Calculations on Li6SbAsO8 [P2] with HSE06 yield a calculated widest gap in the density of states around EF of 5.116 eV and a calculated highest occupied to lowest unoccupied eigenvalue gap of 5.116 eV.
Calculations on YSc2Al2N5 [Immm] with PBEsol yield a mass density of 4.611 g/cc, a mean distance to the closest neighbouring atom of 2.133 Å, a cell length a of 3.104 Å, a lattice constant b of 4.514 Å, a cell parameter along the c axis of 15.56 Å and an average bond length from Sc to its 6 closest atoms of 2.221 Å.
Calculations on WMoO6 [Pmc21] with r²SCAN yield a calculated smallest direct gap of 2.670 eV.
Calculations on BaSrHfTiO6 [#216] with PBE yield an electron band mass of 0.67 m0.
With PBEsol, we obtain for BeAlGaO4 [P21/m] (remark: doubtful: it includes the strain energy of another functional's geometry) an enthalpy of mixing ΔH_mix from the P21/m end members BeGa2O4 and BeAl2O4 of 6.476 meV atom⁻¹.
With PBE, we obtain for the neutral Ir vacancy (VIr) in Al2Ir [#123] (supercell size: 24 atoms, chemical potential limit: Ir-rich) an E_form of 2.5 eV.
With r²SCAN, we obtain for a Ge substitutional on Al (GeAl) in B2 AlNi (substitution level 1/16) a ΔE_sub of 1.2 eV.
With optB88-vdW, we obtain for the neutral Mn vacancy (VMn) in KMnBi [#129] (pure-element reservoirs, 24-atom supercell) (remark: doubtful: it includes the strain energy of another functional's geometry) an E_form of 0.5 eV.
Calculations on CsCl-type ZrRu with PBEsol yield a density of states within about 0.4 eV of the Fermi energy of 0.358 states/eV per atom, a direction-averaged ωp of 4.921 eV and a directionally averaged resistivity–mean free path product of 15.95 10⁻¹⁶ Ω m².
With LAK, we obtain for pyrite-type magnesium ditelluride a calculated smallest direct gap of 1.579 eV.
With PBE, we obtain for the (10-10) facet of Rb2SnF6 (rubidium hexafluorostannate(IV)) [#164] (5.4-Å-thick slab) a surface energy per unit area of 0.2 J m⁻².
Calculations on the alpha-quartz germanium(IV) oxide (0001) surface [#152] (9.6-Å-thick slab) with PBE0@PBE yield an EA of 4.0 eV.
Calculations on CuAu-I-type Ga2SbAs with PBE0 (remark: doubtful: it includes the strain energy of another functional's geometry) yield an enthalpy of mixing ΔH_mix from the F-43m end members GaSb and GaAs of 33.57 meV atom⁻¹.
With r²SCAN, we obtain for a neutral Te-on-S antisite (site 2 of 3) in a sheet of HfZrS3Te (36-atom cell) a thickness between the outermost atoms of 3.343 Å, a mean radial displacement of the defect's first coordination shell (positive outward) of 0.035 Å and a maximum host-atom displacement of 0.077 Å.
With r²SCAN, we obtain for AlGa4AsSb4 [#8] a mass density of 5.201 g/cc, a mean distance to the closest neighbouring atom of 2.583 Å, a cell length a of 14.18 Å, a lattice constant b of 4.286 Å, a cell parameter along the c axis of 10.48 Å and a ∠(a, c) of the conventional cell of 119.5 deg.
With PET-OMAD-S (machine-learned potential), we obtain for Si substituting for P in InPS4 [I-4] (1 in 5) a ΔE_sub of -0.5 eV.
With optB88-vdW, we obtain for the α-tungsten diphosphide (100) surface (11.2-Å-thick slab) a density of states within about 0.2 eV of the Fermi energy of 0.470 states/eV per atom.
With PBE, we obtain for Ga substituting for Si (site 1 of 5) in SiGe [R3m] (20% Ga) a calculated highest occupied to lowest unoccupied eigenvalue gap of 0.000 eV.
Calculations on a neutral O vacancy (next to 5 Mg and 1 Zn) in Mg2ZnO3 [P21/m] (24-atom cell, from the pure elements) with r²SCAN yield an E_form of 6.6 eV.
Calculations on the InGaP2 (11-20) surface [#156] (8.0-Å-thick slab) with LDA yield an E_vac − E_VBM of 5.6 eV.
With PET-OMat-S (machine-learned potential), we obtain for the CoPtGeSi (100) surface [#4] (4.8-Å-thick slab) a surface energy per unit area of 0.7 J m⁻².
With LAK, we obtain for a thin film exposing the (100) face of BaHCl (barium hydride chloride) (thickness ~9 Å, Ca replacing the outermost Ba atoms) an EA of 1.8 eV.
Calculations on a thin film exposing the (110) face of ScAu2In (thickness ~7 Å, Pd replacing the outermost Au atoms) with r²SCAN yield a work function Φ of 4.0 eV.
Calculations on Y2ScAlO6 [#148] with MACE-MPA-0 (machine-learned potential) yield a GH of 75.01 GPa, a Young's modulus E in the Hill approximation of 191.6 GPa, a second-order elastic constant C11 of 312.9 GPa, a second-order elastic constant C12 of 131.9 GPa, a second-order elastic constant C13 of 49.55 GPa and a second-order elastic constant C33 of 235.5 GPa.